tetragonal AlAuSe₂ (P4₂/m, #84) | r2SCAN+D3(BJ) | computed lowest direct bandgap 3.488 eV
rhombohedral AlZnSbTe (R3m, #160) | TPSSh | computed lowest direct bandgap 1.890 eV
MgInAlSe4 (I-4) | PBEsol | computed lowest direct bandgap 1.842 eV
rhombohedral MoSeTe (R3m, #160) | HSE12 | computed lowest direct bandgap 1.880 eV
rhombohedral Ga₂In₃N₅ (R3m, #160) | HISS | computed lowest direct bandgap 1.744 eV
Ag2HgGeSe4 (I-4) | HSE06 | computed lowest direct bandgap 0.826 eV | hole effective mass (harmonic mean over directions) 0.359 m0
rhombohedral NaHSe (R3m, #160) | HSE06 | computed lowest direct bandgap 3.525 eV
triclinic ZnMgSi₂Sb₃P (P1, #1), -0.8% strain applied along the [001] axis | r2SCAN | computed lowest direct bandgap 0.960 eV
trigonal Cu₂La₆SiGeSe₁₄ (P3, #143), -3.6% strain applied along the [11̄00] axis | HSE06 | computed lowest direct bandgap 2.358 eV | E(ε) − E(0) 8.298 meV per atom | uniaxial normal stress (compression negative) -2.850 GPa
monoclinic YAcNa₂S₄ (P2/m, #10) | HSE06 | computed lowest direct bandgap 3.466 eV
RbIrSe2 (R3m) | PBEsol | computed lowest direct bandgap 1.055 eV
Ga2AlBP4 (R3m) | r2SCAN0+SOC | computed lowest direct bandgap 2.508 eV